Computed values

Within CCSD(T)//ωB97X-D3(BJ), the gas-phase dissociative ionization e⁻ + AlH2Et → AlH2 + C2H5⁺ + 2 e⁻ (remark: not checked against measurements) is found to have a thermodynamic threshold energy at 0 K of 11.35 eV.

the gas-phase dissociative ionization e⁻ + AlH3(NHMe2) → AlH2(NHMe2) + H⁺ + 2 e⁻ was studied in r2SCAN-D4//ωB97X-D3(BJ) (remark: not checked against measurements), where its thermodynamic threshold energy at 0 K equals 17.17 eV.

the gas-phase dissociative ionization e⁻ + InHEt2 → InEt2⁺ + H + 2 e⁻ was studied in r2SCAN-D4//ωB97X-D3(BJ) (remark: not checked against measurements), where its thermodynamic threshold energy at 0 K equals 8.57 eV.

the electron-induced dipolar dissociation of gaseous CrOF4 into CrF4⁻ and O⁺ was studied in ωB97M-V//ωB97X-D3(BJ) (remark: not checked against measurements; far from the other functionals), where its thermodynamic threshold energy at 0 K equals 11.38 eV.

Within PBE0-D3(BJ)//ωB97X-D3(BJ), the gas-phase electron-impact dissociative ionization TiCl2(NH2) + e⁻ → Cl⁺ + TiCl(NH2) + 2e⁻ (remark: not checked against measurements) is found to have a thermodynamic threshold energy at 0 K of 17.78 eV.

Within PBE0-D3(BJ)//ωB97X-D3(BJ), formation of the ion–neutral complex InO⁺ from InOBr by electron impact in the gas phase (other products: Br + 2e⁻) (remark: not checked against measurements) is found to have a thermodynamic threshold energy at 0 K of 11.56 eV.

the gas-phase dissociative electron attachment e⁻ + TaOCl → TaO⁻ + Cl was studied in ωB97M-V//ωB97X-D3(BJ) (remark: not checked against measurements; a ground state's spin is unsure; spin-contaminated; lacks the spin-orbit correction), where its thermodynamic threshold energy at 0 K equals 3.53 eV.

dissociative ionization of gas-phase MoSF2 by electron impact to give MoSF⁺ + F + 2e⁻ was studied in B2GP-PLYP-D3(BJ)//ωB97X-D3(BJ) (remark: not checked against measurements; spin-contaminated), where its thermodynamic threshold energy at 0 K equals 13.74 eV.

the gas-phase dissociative electron attachment e⁻ + Pt(PF3)2 → Pt(PF3)⁻ + PF3 was studied in B2GP-PLYP-D3(BJ)//ωB97X-D3(BJ) (remark: not checked against measurements), where its thermodynamic threshold energy at 0 K equals 0.64 eV.

Within PBE0-D3(BJ)//ωB97X-D3(BJ), the gas-phase dissociative ionization e⁻ + Cu(acac)(CNMe) → Cu(acac)⁺ + CNMe + 2 e⁻ (CNMe: methyl isocyanide, acac: acetylacetonato) (remark: not checked against measurements; the double hybrid and the other functionals disagree) is found to have a thermodynamic threshold energy at 0 K of 9.34 eV.

Within ωB97M-V//ωB97X-D3(BJ), the formation of the TaCl4⁺/Cl⁻ ion pair in electron collisions with free TaCl5 molecules (remark: not checked against measurements) is found to have a thermodynamic threshold energy at 0 K of 7.19 eV.

Within ωB97M-V//ωB97X-D3(BJ), the gas-phase dissociative ionization e⁻ + AlH2(OiPr) → AlH2⁺ + OiPr + 2 e⁻ (remark: not checked against measurements) is found to have a thermodynamic threshold energy at 0 K of 12.01 eV.

Within PBE0-D3(BJ)//ωB97X-D3(BJ), the gas-phase dissociative electron attachment e⁻ + SiF3(NEt2) → SiF2(NEt2)⁻ + F (remark: not checked against measurements) is found to have a thermodynamic threshold energy at 0 K of 5.06 eV.

Within r2SCAN-D4//ωB97X-D3(BJ), the gas-phase electron-impact dissociative ionization V(O)H3 + e⁻ → VH3⁺ (rearranged) + O + 2e⁻ (remark: not checked against measurements) is found to have a thermodynamic threshold energy at 0 K of 13.67 eV.

the dissociative attachment of a free electron to NbOBr (gas phase, products NbO⁻ and Br) was studied in PBE0-D3(BJ)//ωB97X-D3(BJ) (remark: not checked against measurements), where its thermodynamic threshold energy at 0 K equals 2.88 eV.

the gas-phase electron-impact dissociative ionization RuH(PF3) + e⁻ → H⁺ + Ru(PF3) + 2e⁻ was studied in ωB97M-V//ωB97X-D3(BJ) (remark: not checked against measurements), where its thermodynamic threshold energy at 0 K equals 16.27 eV.